Computed values

optB88-vdW gives C7H10NO5P in P-1 (remark: doubtful) a mh* (harmonic average over directions) of 3.106 m₀. r²SCAN predicts that La4PTe2O in P2/m has a cell volume per atom of 27.9 Å3/atom.